Simulation summary

wurtzite GaN doped with 8.33% Y on the cation sites, (0001) thin film under -2% biaxial strain, one quasirandom Ga44Y4N48 supercell, monodomain state; r2SCAN (remark: not checked against measurements); elastic constant C11: 345 GPa; elastic constant C12: 156 GPa; elastic constant C13: 117 GPa; elastic constant C33: 366 GPa; elastic constant C44: 80 GPa
reaction Ru(tmm)(CO)3* → Ru(tmm)(CO)2* + CO* on Ru(0001) precovered with 7.5 H per nm², 1.59 nm² cell, tmm: trimethylenemethane; optB88-vdW//rev-vdW-DF2 (remark: the same calculation in rev-vdW-DF2 missed its lab check on clean surfaces' barriers; an adsorbed state may be short-lived; no saddle, as the path falls straight to the products); energy of the proposed path's top above the adsorbed reactant: 0.03 eV
hydroxylated α-Al2O3(0001) surface with 15.3 bridging OH groups per nm², O atom (in C8H10O2Ru; bonded to C; one of 2 alike) of the adsorbed product of the step Ru(dmbd)(CO)3 → Ru(dmbd)(CO)2* + CO (dmbd = 2,3-dimethylbutadiene), areal coverage of 0.73 per square nanometer; HSE06 ΔSCF on r²SCAN+rVV10 geometries (remark: its lab check passed, but had no case like this; the product may have lower forms); core-level O 1s binding energy (from the vacuum level of the adsorbate-free surface, calibrated to one measured line): 537.79 eV; core-level O 1s binding-energy shift (relative to the substrate's own line): 3.63 eV
free-standing (001) slab of polar orthorhombic (Pca21) ZrO2 with 6 cation layers, polar axis c, 1×2 cell, with 2 × (OH⁻ added on the positive face and H⁺ added on the negative face), doped with 1 Al for Zr and 1 interstitial H per 53 Å² cell, dopants in the outermost cation layer at the polarization's positive face; one-shot HSE06 on r²SCAN+rVV10 orbitals and geometries (remark: not checked against measurements); solution energy (taking up corundum and H2O and giving off monoclinic ZrO2): -0.678 eV per Al
Pb⁺ + OH⁻ ion-pair channel in electron collisions with gas-phase Pb(OH); B2GP-PLYP-D3(BJ)//ωB97X-D3(BJ) (remark: not checked against measurements); thermochemical threshold energy at 0 K: 8.07 eV
diamond cubic Si in Fd-3m, B on Si's site next to In on Si's site, charge -1, spin 1/2, about C3v symmetry, nucleus: Si with 1 B at 2.04 Å and 3 Si at 2.39 Å, 2.04 Å from the atom with the most spin, mean of 3 alike; DD-PBE0 on HSE06 geometries (remark: the isotropic part lacks core polarization); isotropic ²⁹Si hyperfine coupling a: 13.1 MHz; axial ²⁹Si hyperfine coupling b (A∥ = a + 2b): -1.16 MHz
a-HfO2 (6.7 OH/nm²), reaction [C4H4N]* + HfCl4 → Cl* + [C4H4N]HfCl3 at a full inhibitor layer of pyrrole (bound by pyrrole + OH* → C4H4N* + H2O; 3.3 per nm²), simulation cell cross-section 1.19 nm²; ωB97M-V//r²SCAN+rVV10 (remark: not checked against measurements; one patch of a glass that a learned potential made; other bonds change too); reaction energy (from the separated reactants to the separated products): -0.16 eV
the gas-phase dissociation C2HF5 → CF3 + CHF2, parent molecule: pentafluoroethane; PBE0-D3(BJ)//ωB97X-D3(BJ) (remark: not checked against measurements); bond dissociation energy at 0 K: 3.85 eV
CBr⁻ + I dissociation channel of electron attachment to an isolated CBrI molecule; r²SCAN-D4//ωB97X-D3(BJ) (remark: not checked against measurements); thermochemical threshold energy at 0 K: 0.47 eV
interstitial Zn atom in organosilicate glass (SiCOH) with a single methyl group per Si, charge +2 e, most stable site in each amorphous cell, cell-averaged; r2SCAN (remark: the glass is a bond-switching model); Bader charge of Zn: 1.41 e; net spin moment: 0 μB
splitting of CH3CH(CH3)NCHCH* into CH3CH(CH3)N* + C2H2* on the mixed nickel/silicon-terminated NiSi(111) surface; RPBE//rev-vdW-DF2 (remark: not checked against measurements); reaction energy (each species adsorbed separately): -0.02 eV
gaseous Ru(NH2)2⁻, quartet, anion of: diamidoruthenium; ωB97X-D3(BJ) (remark: a structure keeps a stray imaginary mode); zero-point energy: 1.246 eV; highest harmonic wavenumber: 3656 cm-1